r²SCAN+rVV10 gives In(NMe2)3 adsorbed on hydroxylated wurtzite ZnO(0001), with 5.6 bridging OH per nm² (coverage 0.92 per nm², intact) (remark: the slab has an unscreened polarization field; a bond of the surface opens) a shortest bond from adsorbate N to surface Zn of 2.06 Å, a shortest bond from adsorbate In to surface O of 2.06 Å, a maximum adsorption-induced In–N bond length change of 0.134 Å, a maximum adsorption-induced C–N bond length change of 0.026 Å and a maximum adsorption-induced C–H bond length change of -0.010 Å.